* LiAg (space group P4/mmm): DFT-PBEsol orientationally averaged unscreened plasma frequency 7.668 eV, intraband plasma frequency ωp (E ∥ ab) 7.665 eV, Drude plasma energy ħω_p along the c axis 7.673 eV, directionally averaged resistivity–mean free path product 9.390 10⁻¹⁶ Ω m², ρ0λ within the basal plane 9.472 10⁻¹⁶ Ω m², bulk resistivity × MFP, c direction 9.231 10⁻¹⁶ Ω m²
* MoVS3Te (space group P3m1, No. 156), neutral S-on-Mo antisite (S_Mo), 24-atom cell, chemical potentials of the pure elements: DFT-PBE (remark: doubtful: it includes the strain energy of another functional's geometry) formation enthalpy 4.13 eV
* titanium dioxide-II (space group Pbcn, No. 60), substitutional P impurity at the O site (PO), substitution level 1/16: DFT-PBEsol M_tot per cell 1 μ_B, largest local magnetic moment (spin contribution) 0.227 μ_B
* CeZr3O8 (space group Pm-3m): SevenNet-l3i5 (machine-learned potential) (remark: doubtful: the cell and its end members may not have kept one structure) mixing enthalpy with respect to Fm-3m CeO2 and Fm-3m ZrO2 18.65 meV per atom
* zincblende SiGe, (110) surface, 11.9 Å thick hydrogen-passivated film: PBE0@PBE IP 5.22 eV
* SnSiGe2 (space group I-42d, No. 122): DFT (r2SCAN) V/N 24.6 Å3/atom
* Ba2LaCu2TaO8 (space group P4/mmm), neutral Cu vacancy, 28-atom cell: DFT-PBE average DOS within approximately ±0.4 eV of the Fermi level 0.261 states/eV per atom
* CaY2Se4 (space group P2/m): PET-OMat-S (machine-learned potential) ΔHf -1.93 eV per atom